First-principles data

Within HISS, substitutional C on an O site near the amorphous SiO2/amorphous InGaZnO4 interface (2.5 Å into the amorphous InGaZnO4 from interface 2) (remark: one site in one model; one charge is only metastable; the glass itself may hold the carrier; includes a wider rearrangement of the stack; an unsure charge correction; the same calculation in HSE06 missed its lab check) is found to have a transition level above valence band of amorphous InGaZnO4 (+6/+5) of 4.47 eV.